Computed values

With MACE-MPA-0 (machine-learned potential), we obtain for As4 In5 P1 (space group Cm) a shear modulus (Hill average) of 22.26 GPa, a Young's modulus (Hill average) of 58.98 GPa, a Poisson's ratio (Hill average) of 0.325, a Vickers hardness (empirical estimate) of 3.361 GPa, a longitudinal speed of sound in a polycrystal of 4.071 km/s and a transverse speed of sound in a polycrystal of 2.073 km/s.